First-principles data

GGA-PBEsol run on CaSnN2 (I-42d, No. 122), point defect C(N), 1/16 substitution finished: substitution energy = 3.47 eV
r2SCAN+SOC run on V3Te (Pm-3n, No. 223), point defect I(Te), 1/8 substitution finished: substitution energy = 2.19 eV
LDA run on Mg4Ag2Cu (R-3m), Sn substituting for Mg (11-fold site), 1 in 16 (remark: doubtful: it includes the strain energy of another functional's geometry) finished: substitution energy = -0.08 eV
GGA-PBEsol run on AgZnInSe3 (Cm, No. 8), point defect Tl(In), 1/6 substitution finished: substitution energy = 0.91 eV
MACE-MPA-0 (machine-learned potential) run on φ-AgIn2 (I4/mcm), Nb substituting for In, 1 in 16 finished: substitution energy = 1.41 eV
vdW-DF-cx run on In6TeS3Se2 (P3m1, No. 156), point defect As(S) (site 2 of 3), 1/9 substitution (remark: doubtful: it includes the strain energy of another functional's geometry) finished: substitution energy = 1.57 eV
HSE06 run on MoSi5C6 (P3m1, No. 156), point defect Ga(Si) (site 4 of 5), 1/20 substitution finished: substitution energy = 2.09 eV
r2SCAN+SOC run on tungsten diarsenide (C2/m, No. 12), point defect Ru(W), 1/12 substitution finished: substitution energy = -0.23 eV
r2SCAN+SOC run on La2Cu2Ga (P4/mbm, No. 127), point defect In(Ga), 1/6 substitution (remark: doubtful: it includes the strain energy of another functional's geometry) finished: substitution energy = -0.28 eV
AM05 run on RuCoGaGe (F-43m, No. 216), point defect Hg(Ga), 1/8 substitution (remark: doubtful: it includes the strain energy of another functional's geometry) finished: substitution energy = 2.12 eV
r²SCAN run on Ba3NiO5 (I4/mcm, No. 140), point defect F(O) (next to 6 Ba), 1/20 substitution finished: substitution energy = -3.69 eV
HSE06 run on Nb6WRh (Pm-3, No. 200), point defect Mo(W), 1/4 substitution finished: substitution energy = -0.03 eV